tetragonal Mo1 Rh6 Sc1 (P4/mmm)
functional: r2SCAN meta-GGA
lightness (L*): 86
a*: 2
colour coordinate b*: 1
C*_ab: 2

tetragonal ordered Hf0.5Zr0.5Ga (I41md)
functional: r2SCAN meta-GGA
ρλ figure of merit along the worst transport axis: 42.6 ×10⁻¹⁶ Ω m²

monoclinic Ca2 Ir2 Zn3 (C2/m)
functional: r2SCAN meta-GGA
⟨V_Bader⟩(Ca): 14.3 Å³
⟨V_Bader⟩(Ir): 27.3 Å³
⟨V_Bader⟩(Zn): 17.4 Å³

Cu2SbBr6 (C2/m)
functional: r2SCAN+U+rVV10
3d-projected electron count per Cu site in the occupied bands: 9.7
occupied Cu 3d band centre relative to E_F: -2.34 eV
5s-projected electron count per Sb site in the occupied bands: 1.9
occupied Sb 5s band centre relative to E_F: -7.96 eV
5p-projected electron count per Sb site in the occupied bands: 2.2
4p-projected electron count per Br site in the occupied bands: 5.4